NbPo2H [R3m] by r2SCAN+D3(BJ) -> volume 22 Å³ per atom
Sn6Se4S [C2] by PBEsol -> volume 26 Å³ per atom